Calculated properties

With r2SCAN+rVV10, we obtain for the reaction NH3(g) → NH2* + H* (dissociative adsorption; NH2 goes to the Al atom and H to the As atom) at two bonded surface atoms (bare Al and bare As) on pristine AlAs(110) (1.36 nm² cell) a TS bond length of the new N-Al bond of 1.82 angstrom, a TS bond length of the new H-As bond of 1.67 angstrom, a TS bond length of the scissile N-H bond of 1.67 angstrom and a lower bound on the magnitude of the TS imaginary frequency of 496 cm^-1.